DFT results

We ran r²SCAN+rVV10 shifted to the HSE06 gap on Rb$_2$GeOSeS in C2/m and found that its absorption threshold for vertical transitions at α = 1 μm⁻¹ is 3.86 eV, its calculated optical absorption onset relative to E$_g$ is 0.31 eV, its absorption threshold for vertical transitions at α = 10 μm⁻¹ is 4.53 eV, its direct absorption coefficient at 589 nm is 0.00 per μm and its η$_{max}$ of an ideal 0.5 μm thick solar cell (direct transitions only) is 0.2 %.